r2SCAN+SOC run on Ta2Ru (space group #12) finished: N(E) within ~0.2 eV of E_F = 0.645 states/eV per atom